First-principles data

## B4 V3 in Immm, no. 71, (015) facet
r2SCAN results
surface energy per unit area: 3.3 J m-2

## Cd4 S5 Zn1 in I-4, no. 82, temperature: 300, carriers: electrons, doping: 19
r2SCAN results
AMSET peak σS² along the most favourable axis divided by σS² along the least favourable axis at equal n-type doping and 300 K: 1.0
maximum figure of merit zT under electron doping at room temperature using an assumed lattice thermal conductivity: 0.12
CBM deformation potential E_def: 4.3 eV
ε_∞ used in AMSET: 5.5
ε_s (AMSET input): 9.1
effective polar optical phonon energy: 37 meV

## Be1 Ge2 N4 Zn1 in Pc, no. 7, (010) facet
r2SCAN results
adsorption energy of intact H2 (r²SCAN): -0.08 eV

## Rh1 Ru1 Sc2 in Fm-3m, no. 225, (110) facet
r2SCAN results
E_ad of C using r²SCAN: 1.15 eV
ΔE_ads(CH3) at the r²SCAN level: -0.28 eV
E_ads(C) − E_ads(CH3) (r²SCAN): 1.43 eV

## In2AlSb3 in I-4m2
r²SCAN+rVV10 results
formation energy from the elements: -0.2 eV atom⁻¹

## Ba2 C6 Ca1 N6 O6 in R-3, no. 148
the study of doping limits (r²SCAN, against HSE06's band edges) results
depth of the n-type pinning level below the bottom of the conduction band: 1.33 eV
p-type dopability limit above the valence band edge: 1.88 eV

## Pd8InSb2 in C2/m, (100) surface, slab: large
RPBE results
RPBE E_ad(OCH3): 0.87 eV

## Co11PdGa24 in I4/mmm
r2SCAN results
formation energy from the elements: -0.2 eV atom⁻¹